First-principles data

When non-crystalline Ru48Al12N40 (melt-and-quench method) is calculated with PBEsol (remark: some light atoms bonded to each other; not fully relaxed; a learned potential made the glass), the characteristic distance from Al to its nearest Al neighbour is 3.03 Å, the typical d(Al–nearest N) is 1.87 Å, the typical d(Al–nearest Ru) is 2.65 Å, the characteristic distance from N to its nearest N neighbour is 2.72 Å, the typical d(N–nearest Ru) is 1.95 Å and the characteristic distance from Ru to its nearest Ru neighbour is 2.59 Å.

We ran PBEsol on random substitution of aluminum by germanium in cubic NiAl in Pm-3m (concentration 50% on the aluminum sublattice, 25.0 per 100 sites overall) and found that its typical Al–Al NN distance is 2.83 Å, its typical shortest Al–Ge distance for each Al atom is 2.82 Å, its typical shortest Al–Ni distance for each Al atom is 2.47 Å, its typical Ge–Ge NN distance is 2.94 Å, its typical shortest Ge–Ni distance for each Ge atom is 2.43 Å and its typical Ni–Ni NN distance is 2.78 Å.

When random substitution of aluminum by osmium in cubic OsAl in Pm-3m (defect site fraction 6.1/100 overall, 12% on Al sites, spin-polarized with FM initial guess) is calculated with PBEsol (remark: relaxed without spin), the typical Al–Al NN distance is 2.94 Å, the typical shortest Al–Os distance for each Al atom is 2.57 Å and the typical Os–Os NN distance is 2.64 Å.

When random substitution of silicon by aluminum in cubic CoSi2 in Fm-3m (concentration 18% on the silicon sublattice, 12.1 per 100 sites overall) is calculated with PBEsol, the typical Al–Al NN distance is 2.72 Å, the typical shortest Al–Co distance for each Al atom is 2.35 Å, the typical shortest Al–Si distance for each Al atom is 2.65 Å, the typical Co–Co NN distance is 3.69 Å, the typical shortest Co–Si distance for each Co atom is 2.28 Å and the typical Si–Si NN distance is 2.65 Å.

When randomly distributed Ni vacancies in cubic Ni3Al in Pm-3m (defect site fraction 12.0/100 overall, 16% on Ni sites, spin-polarized with FM initial guess) is calculated with PBEsol (remark: a cell changed shape, which a film might not allow), the typical Al–Al NN distance is 3.24 Å, the typical shortest Al–Ni distance for each Al atom is 2.40 Å and the typical Ni–Ni NN distance is 2.41 Å.